Computed values

With PBEsol, we obtain for ordered In₀.₃₇₅Ga₀.₆₂₅N (space group P3m1, no. 156) (remark: without LO-TO splitting) a top zone-centre optical mode of 706 cm-1.
With PBEsol, we obtain for LiKTe (space group P4/nmm, no. 129) a ΔHf of -1.1 eV/atom.